Within one-shot HSE06 on r²SCAN+rVV10 orbitals and geometries, a free-standing (011) film of 8 cation layers cut from polar orthorhombic (Pca21) HfO2 (polar axis c, with 3 × (O replaced by NH) on each face per 37 Å² cell) (remark: not checked against measurements) is found to have an energy of the crystal that it was cut from relative to the bulk monoclinic (P21/c) phase of 71.9 meV per cation.
a free-standing (100) slab of nonpolar orthorhombic (Pbcn) ZrO2 with 4 cation layers (indexed on a 5.0 × 5.6 × 5.2 Å cell, bare) was studied in PBEsol on r²SCAN+rVV10 geometries (remark: not checked against measurements), where its energy of the crystal that it was cut from relative to the bulk monoclinic (P21/c) phase equals 159.5 meV per cation.